Crystal & Symmetry & Functional & Result \\
\hline
V$_3$PtB$_4$ & Pmmm, No. 47 & r2SCAN & B–B nearest-neighbor distance 1.74 Å; d$_{NN}$(V–B) 2.18 Å; d$_{NN}$(Pt–B) 2.29 Å \\
Y$_6$RuIr$_5$ & Immm, No. 71 & r2SCAN & d$_{NN}$(Y–Ir) 2.94 Å; d$_{NN}$(Y–Ru) 2.95 Å \\